HfO8W2 (110) surface (P213, no. 198), terminated by O (out of Hf2W2O5), with O, W, O, O, 2 O, O, Hf2W2O4 (out of Hf2W2O5) and O beneath
functional: r2SCAN
out-of-plane displacement of outer oxygen atoms (positive away from the slab centre): -0.49 angstrom

BiInO6Ta (100) surface (P42nm, no. 102), O-terminated, with 2 O beneath
functional: r2SCAN
out-of-plane displacement of outer oxygen atoms (positive away from the slab centre): -0.05 angstrom

Ta2P (Pnnm), (100) surface, ending in P over Ta
functional: r2SCAN
out-of-plane displacement of outer phosphorus atoms (positive away from the slab centre): -0.03 angstrom

Ag2HgGeS4 (I-42m), (001) surface, ending in half a plane of Ag over 2 S
functional: r2SCAN
out-of-plane displacement of outer silver atoms (positive away from the slab centre): -1.16 angstrom

BF5Fe (100) surface (C2/c, no. 15), F-terminated, with F and FeBF beneath
functional: r2SCAN+U
out-of-plane displacement of outer fluorine atoms (positive away from the slab centre): 0.06 angstrom

CrMgO4 (112) surface (Cmcm, no. 63), O-terminated, with O beneath
functional: r2SCAN
out-of-plane displacement of outer oxygen atoms (positive away from the slab centre): 0.21 angstrom

AsPd5Sb (100) surface (P4/mmm, no. 123), terminated by a half layer of Pd2Sb, with Pd3As beneath
functional: r2SCAN
out-of-plane displacement of outer palladium atoms (positive away from the slab centre): -0.17 angstrom
out-of-plane displacement of outer antimony atoms (positive away from the slab centre): -0.10 angstrom

BaCuO2 (001) surface (Cmcm, no. 63), BaCuO2-terminated, with BaCuO2, pattern: 2 of 2 that end so beneath
functional: r2SCAN
out-of-plane displacement of outer copper atoms (positive away from the slab centre): -0.12 angstrom
out-of-plane displacement of outer oxygen atoms (positive away from the slab centre): -0.09 angstrom
out-of-plane displacement of outer barium atoms (positive away from the slab centre): 0.00 angstrom

AgGaSTe (010) surface (Cc, no. 9), Ag-terminated, with Te beneath
functional: r2SCAN+rVV10
out-of-plane displacement of outer silver atoms (positive away from the slab centre): -0.72 angstrom

Co4Sb12Sn (110) surface (Im-3, no. 204), terminated by a half layer of Co2Sb2, with 2 Sb beneath
functional: r2SCAN
out-of-plane displacement of outer antimony atoms (positive away from the slab centre): 0.12 angstrom
out-of-plane displacement of outer cobalt atoms (positive away from the slab centre): -1.18 angstrom

CaPd3P (Aea2), (100) surface, ending in half a plane of Ca over Pd
functional: r2SCAN
out-of-plane displacement of outer calcium atoms (positive away from the slab centre): -0.56 angstrom

Be3Te4Zn (100) surface (P-43m, no. 215), terminated by a half layer of Be, with 2 Te beneath
functional: r2SCAN
out-of-plane displacement of outer beryllium atoms (positive away from the slab centre): -1.31 angstrom